Simulation summary

| Compound | Case | Theory | Remark | Result |
|---|---|---|---|---|
| bare tungsten(110) | Mo(CO)6 adsorbed on a full inhibitor layer of ethanol (bound by EtOH → C2H5O* + ½ H2; 6.7 per nm²), less one molecule per cell,, 1.48 nm² cell | transition-state theory on optB88-vdW//r2SCAN+rVV10 | not checked against measurements; the reference layer relaxed to a lower form; with estimated vibrations | base-10 logarithm of the rate constant for desorption of the intact molecule in s⁻¹ at 150 °C 12.8 |
| a-SiO2 with a surface OH coverage of 4.1 per nm² | bis(ethylbenzene)molybdenum adsorbed on a full inhibitor layer of acetic acid (bound by AcOH + OH* → C2H3O2* + H2O; 3.4 per nm²), less one molecule per cell,, 1.45 nm² cell | transition-state theory on optB88-vdW//r2SCAN+rVV10 | not checked against measurements; a structure isn't fully relaxed; one patch of a glass that a learned potential made; the slab has a lower form; with estimated vibrations | base-10 logarithm of the rate constant for desorption of the intact molecule in s⁻¹ at 150 °C 8.4; base-10 logarithm of the rate constant for desorption of the intact molecule in s⁻¹ at 250 °C 10.4; base-10 logarithm of the rate constant for desorption of the intact molecule in s⁻¹ at 350 °C 11.6 |
| bare ruthenium(0001) | methoxo(methyl)bis(methylcyclopentadienyl)hafnium adsorbed on a full inhibitor layer of butanethiol (bound by BuSH → C4H9S* + ½ H2; 5.7 per nm²), less one molecule per cell,, 1.57 nm² cell | transition-state theory on rev-vdW-DF2//r2SCAN+rVV10 | not checked against measurements; with estimated vibrations | base-10 logarithm of the rate constant for desorption of the intact molecule in s⁻¹ at 150 °C 12.0 |
| bare TiN(100) | bis(ethylbenzene)molybdenum adsorbed on a full inhibitor layer of butanal (bound by butanal → C4H7O* + ½ H2; 5.6 per nm²), 1.78 nm² cell | transition-state theory on rev-vdW-DF2//r2SCAN+rVV10 | not checked against measurements; its electronic state is in doubt; with estimated vibrations | base-10 logarithm of the rate constant for desorption of the intact molecule in s⁻¹ at 150 °C 12.9 |